DFT results

At the r²SCAN+rVV10 level, the reaction Hf(OtBu)4 → C16H35HfO4* + H* (by C-H scission; Hf(OtBu)4 = tetrakis(tert-butoxo)hafnium) at a full inhibitor layer of pyridine (bound by pyridine → C5H4N* + ½ H2; 4.7 per nm²), less one molecule per cell, on bare Cu(111) (1.48 nm² cell) (remark: not checked against measurements) shows a transition-state level, with the zero of energy at the separated reactants of 0.81 eV, a surface reaction barrier starting from the adsorbed state of 1.78 eV, a shift of the transition-state energy by the inhibitor, inhibited less uninhibited surface, each at its best site of 1.15 eV and an adsorbed-product state energy with respect to the isolated reactants of 0.40 eV.
At the HSE06-D3(BJ)//r²SCAN+rVV10 level, the reaction N-H* + Hf(NMe2)4 → N-Hf(NMe2)3* + HNMe2 (Hf(NMe2)4 = tetrakis(dimethylamido)hafnium) at a full inhibitor layer of butylamine (bound by BuNH2 → C4H11N*; 1.7 per nm²), less one molecule per cell, on amorphous Si₃N₄ surface with 4.3 NH₂ nm⁻² and 4.3 NH nm⁻² (1.16 nm² cell) (remark: not checked against measurements; its edge-sharing tetrahedra may be unusually reactive; one patch of a glass that a learned potential made; the slab has a lower form) shows a transition-state level, with the zero of energy at the separated reactants of -1.15 eV, a surface reaction barrier starting from the adsorbed state of 0.38 eV, a shift of the transition-state energy by the inhibitor, inhibited less uninhibited surface, each at its best site of -0.22 eV, an adsorbed-product state energy with respect to the isolated reactants of -1.22 eV and an overall reaction energy, separated reactants to separated products of -1.50 eV.
According to optB88-vdW//r²SCAN+rVV10, the reaction Hf(NMe2)4 → Hf(NMe2)3* + NMe2* (Hf(NMe2)4 = tetrakis(dimethylamido)hafnium) at a full inhibitor layer of butylphosphonic acid (bound by BuPO3H2 + OH* → PC4H10O3* + H2O; 5.6 per nm²) on Cu₂O(100) surface bearing 5.6 bridging OH groups per nm², representing the native oxide of copper (1.43 nm² cell) (remark: not checked against measurements; a surface atom is drawn up, over an unknown barrier; an inhibitor lifts off the surface, over an unknown barrier; from a constrained structure, not a true saddle; includes a rearrangement of the surface; its electronic state is in doubt) has a transition-state level, with the zero of energy at the separated reactants of 5.37 eV and a surface reaction barrier starting from the adsorbed state of 6.12 eV.
At the optB88-vdW//r²SCAN+rVV10 level, the reaction Ru(chd)(CO)3 → Ru(chd)(CO)2* + CO (Ru(chd)(CO)3 = tricarbonyl(1,3-cyclohexadiene)ruthenium) at a full inhibitor layer of bis(dimethylamino)dimethylsilane (bound by SiMe2(NMe2)2 + H* → SiC4H12N* + C2H7N; 0.7 per nm²) on SiOCH model surface of methylated a-SiO₂ (2.8 Si-CH₃/nm², 1.4 OH/nm²) (1.45 nm² cell) (remark: not checked against measurements; a spectator ligand has slipped on or left its metal; from a constrained structure, not a true saddle; one patch of a glass that a learned potential made; the constraint may raise the top; the slab may have a lower form; the true top may be higher) shows a transition-state level, with the zero of energy at the separated reactants of 1.42 eV, a surface reaction barrier starting from the adsorbed state of 2.26 eV and a shift of the transition-state energy by the inhibitor, inhibited less uninhibited surface, each at its best site of 0.76 eV.
At the HSE06-D3(BJ)//r²SCAN+rVV10 level, the reaction Mo(CO)6 → Mo(CO)5* + CO at a full inhibitor layer of HCOOH (bound by HCOOH + OH* → CHO2* + H2O; 4.5 per nm²) on OH-terminated amorphous Al₂O₃ (7.2 OH nm⁻²) (1.11 nm² cell) (remark: not checked against measurements; from a constrained structure, not a true saddle; one patch of a glass that a learned potential made; the slab has a lower form) shows a transition-state level, with the zero of energy at the separated reactants of 1.76 eV and a surface reaction barrier starting from the adsorbed state of 2.41 eV.
At the r²SCAN+rVV10 level, the reaction MoCp2H2 → MoH(C5H5)2* + H* (MoCp2H2 = bis(cyclopentadienyl)dihydridomolybdenum) at a full inhibitor layer of aniline (bound by aniline → C6H6N* + ½ H2; 2.0 per nm²) on clean (110) facet of W (1.48 nm² cell) (remark: not checked against measurements; a spectator ligand has slipped on or left its metal; from a constrained structure, not a true saddle) shows a transition-state level, with the zero of energy at the separated reactants of -0.12 eV, a surface reaction barrier starting from the adsorbed state of 1.22 eV and a shift of the transition-state energy by the inhibitor, inhibited less uninhibited surface, each at its best site of 4.94 eV.
At the rev-vdW-DF2//r²SCAN+rVV10 level, the reaction Hf(NMe2)4 → Hf(NMe2)3* + NMe2* (Hf(NMe2)4 = tetrakis(dimethylamido)hafnium) at a full inhibitor layer of methanesulfonic acid (bound by MeSO3H → CH3SO3* + ½ H2; 5.7 per nm²) on clean (0001) facet of Ru (1.57 nm² cell) (remark: not checked against measurements; a structure isn't fully relaxed; an inhibitor lifts off the surface, over an unknown barrier; from a constrained structure, not a true saddle; includes a rearrangement of the surface; the inhibitors move aside, over an unknown barrier) shows a transition-state level, with the zero of energy at the separated reactants of 3.37 eV, a surface reaction barrier starting from the adsorbed state of 3.95 eV and a shift of the transition-state energy by the inhibitor, inhibited less uninhibited surface, each at its best site of 5.93 eV.
According to r²SCAN+rVV10, the reaction Hf(NEtMe)4 → HfC12H32N4(H)* (in which the surface's O-H bond parts, with what it took from the surface in brackets; Hf(NEtMe)4 = tetrakis(ethylmethylamido)hafnium) at a full inhibitor layer of acetylacetone (enol) (bound by Hacac + OH* → C5H7O2* + H2O; 3.3 per nm²) on OH-terminated amorphous HfO₂ (6.7 OH nm⁻²) (1.19 nm² cell) (remark: not checked against measurements; one patch of a glass that a learned potential made) has a transition-state level, with the zero of energy at the separated reactants of 0.60 eV and a shift of the transition-state energy by the inhibitor, inhibited less uninhibited surface, each at its best site of 2.22 eV.